DFT (LDA) gives cubic perovskite CaRuO₃ a net magnetic moment μ of 0.24 μ_B/atom.

DFT (LDA) gives LaNdO₃ [P3m1, no. 156] (+0.8% biaxial strain in the (0001) plane) a net magnetic moment μ of 0.60 μ_B/atom.

PBE+U gives CuCrO₂F₂ [P2₁/m, no. 11] a net magnetic moment μ of 0.17 μ_B/atom.

DFT-r2SCAN predicts that Cd4Mn2S3Se3 [P3m1] has a net magnetic moment μ of 0.83 μ_B/atom.

TPSS gives Mn₆Mg₂CN [P4/mmm, no. 123] a net magnetic moment μ of 1.28 μ_B/atom.

DFT-r2SCAN gives TiW₂NbCo₈ [R3m, no. 160] a net magnetic moment μ of 1.08 μ_B/atom.

vdW-DF-C09 predicts that Fe₇CoPdNi₅ [P4mm, no. 99] (-1.5% biaxial strain in the (001) plane, other dimensions held) has a net magnetic moment μ of 1.58 μ_B/atom.

DFT (LDA) gives BaCrSb₂ [I4/mmm, no. 139] a net magnetic moment μ of 0.00 μ_B/atom.

PBE+U predicts that Sr₆MnNb₂O₁₂ [C2/m, no. 12] has a net magnetic moment μ of 0.24 μ_B/atom.

DFT-PBE predicts that MnFeNi₆ [P4/mmm, no. 123] (+3% uniaxial strain along [001]) has a net magnetic moment μ of 1.21 μ_B/atom.

DFT (LDA) gives a freestanding sheet of CuF₂ (on the lattice of AgF2) a net magnetic moment μ of 0.24 μ_B/atom.

DFT-PBEsol gives LaFeO3 [Pm-3m] (at 3 GPa) a net magnetic moment μ of 0.53 μ_B/atom. Experimentally, LaFeO3 (orthorhombic perovskite, Pnma) at ambient pressure has a saturation moment per atom of 0.0088 μB (single crystal, in a saturating field, weak ferromagnetic moment of canted antiferromagnet).